Within PBE, a (001)-oriented surface of In₂O₆W [P4₂/mnm] (film 14.5 angstroms in thickness) is found to have a calculated bandgap energy of 1.27 eV.
Zr2TiNbSi4 [Pm] was studied in PBE, where its cell volume per atom equals 16.5 Å³ per atom.
LaPd₂Sb₂ [P4/nmm] was studied in PBE (remark: doubtful: it includes the strain energy of another functional's geometry), where its formation enthalpy equals -0.77 eV atom⁻¹.
A neutral Sb vacancy (site 1 of 2) in a sheet of GeSb2Se4 (28-atom cell) was studied in r²SCAN+rVV10 (remark: doubtful), where its workfunction equals 5.53 eV.
CCo₃Ir [Pm3̄m] was studied in PET-OMat-S (machine-learned potential), where its formation enthalpy equals 0.27 eV atom⁻¹.
A two-dimensional (2D) nanosheet of BiSbSe₃ [R3m] (2-layer) was studied in PBE (remark: doubtful), where its E_vac − E_CBM equals 4.98 eV.
La2InGa11 [Cm] was studied in LDA (remark: doubtful), where its DOS near E_F (about ±0.4 eV) equals 0.166 states/eV per atom.
Al₃As₄Ga₃P₂ [P1] was studied in r2SCAN, where its average distance between P and its 4 nearest neighbours equals 2.378 Å.